Simulation summary

We ran HSE06 on the (11$\bar{2}$0) face of MnPdS$_2$ [R$\bar{3}$m] (9.3 Å thick film) and found that its work function is 5.24 eV.
We ran LDA on a P dopant on a Ge site (P$_\text{Ge}$) (next to 2 Ge and 2 Sn) in ordered Sn$_{0.5}$Ge$_{0.5}$ [P$\bar{4}$m2] (1 of 16 replaced) and found that its DOS within ~0.4 eV of E$_F$ is 0.136 states/eV per atom.
When a N dopant on a C site (N$_\text{C}$) (next to 3 Mo and 1 Ta) in TaMoSiC$_3$ [P3m1] (1 of 12 replaced) is calculated with HSE06, the ΔE$_{sub}$ is -1.49 eV.
We ran MACE-MPA-0 (machine-learned potential) on Pd2Ni2Zn3 [R-3m] and found that its enthalpy of formation is -0.31 eV per atom.
We ran TASK on a Cu dopant on an Al site (Cu$_\text{Al}$) in B8 AlAs (5.56% Cu substitution) and found that its DOS within ~0.4 eV of E$_F$ is 0.188 states/eV per atom.
We ran HSE06 on cubic K3Bi [Fm-3m] and found that its theoretical largest gap near E$_F$ is 0.670 eV and its theoretical HOMO-LUMO energy gap ΔE$_{HL}$ is 0.670 eV.
We ran HSE06 on an As dopant on a Sn site (As$_\text{Sn}$) in Ag$_2$Sn [C2/m] (1 of 12 replaced) (remark: doubtful: it includes the strain energy of another functional's geometry) and found that its ΔE$_{sub}$ is 0.24 eV.
We ran optB88-vdW on the (0 0 1) face of BaCdO$_2$ [Pnma] (11.9 Å thick film) and found that its IP is 5.11 eV.
When neutral antisite Zn on the Sr sublattice (Zn$_\text{Sr}$) (12-fold site) in SrCa$_3$Zn [Cm] (30-atom host supercell, chemical potentials taken from the elemental phases) is calculated with r2SCAN+SOC (remark: doubtful: it includes the strain energy of another functional's geometry), the defect formation energy is 0.67 eV.
When a Pb dopant on a Si site (Pb$_\text{Si}$) (site 3 of 5) in Ti$_4$Nb$_4$Si$_5$Ge$_3$ [Pm] (1 of 10 replaced) is calculated with PBEsol, the DOS within ~0.4 eV of E$_F$ is 0.567 states/eV per atom.
We ran r2SCAN+D3(BJ)-ATM on a neutral Ga-site vacancy (V$_\text{Ga}$) (site 1 of 3) in ordered In$_{0.625}$Ga$_{0.375}$Se [Pm] (supercell of 32 atoms) and found that its highest spin moment of any atom is 0.106 μ_B.
When the (11$\bar{2}$0) face of Hg$_2$ZnSe$_3$ [P3m1] (8.4 Å thick film) is calculated with PBEsol+D3(BJ), the EA is 4.58 eV.
When CaPtAl [Pbcm] is calculated with MACE-MPA-0 (machine-learned potential) (remark: without LO-TO splitting), the highest-frequency Γ mode without LO–TO splitting is 328 cm^-1.
We ran v2-sregTM on the (10$\bar{1}$0) face of Bi$_2$AsTe [R$\bar{3}$m] (5.2 Å thick film) (remark: doubtful) and found that its DOS within ~0.2 eV of E$_F$ is 0.262 states/eV per atom.
When the (0001) face of IrRh$_3$Cu$_3$ [P6$_3$/m] (6.5 Å thick film) is calculated with PBEsol, the work function is 5.24 eV.
We ran PBEsol on PtCuBi2 [P-3m1] and found that its DOS within ~0.4 eV of E$_F$ is 0.416 states/eV per atom.
We ran MS-PBEl on FePd$_2$Ni$_6$ [C2/m] and found that its theoretical band gap is 0.00 eV.
When the (1 1 0) face of TiRu$_3$P$_2$ [Pmc2$_1$] (9.8 Å thick film) is calculated with vdW-DF3-opt2 (remark: doubtful: it includes the strain energy of another functional's geometry), the surface energy is 2.49 J/m².
When the (10$\bar{1}$0) face of CoO [P6$_3$mc] (14.9 Å thick film) is calculated with r2SCAN (remark: not the ground state; doubtful), the work function is 5.82 eV. In experiments on CoO (Fm-3m), the work function is 4.6 eV (photoemission spectroscopy).
We ran r2SCAN+SOC on the (1 0 0) face of Fe$_8$Pt [I4/mmm] (4.3 Å thick film) and found that its total magnetic moment per atom is 2.70 Bohr magnetons per atom.
When an Au dopant on a Rh site (Au$_\text{Rh}$) in TiRh$_3$ [P6$_3$/mmc] (1 of 18 replaced) is calculated with r2SCAN, the DOS within ~0.4 eV of E$_F$ is 0.814 states/eV per atom.
We ran HSE06 on Ge substituting for P in Ag3PO4 [R3c] (1 in 8) (remark: doubtful: it includes the strain energy of another functional's geometry) and found that its ΔE$_{sub}$ is 4.93 eV.
We ran PBEsol on the (1 1 0) face of Ir$_4$PtAl$_5$ [P4/mmm] (8.3 Å thick film) and found that its work function is 5.11 eV.
When ZnCdGe$_2$O$_6$ [R3] is calculated with SevenNet-l3i5+D3(BJ) (machine-learned potential), the isotropic aggregate V$_S$ is 3.579 km s⁻¹ and the θ$_D$ from elastic constants is 547.5 K.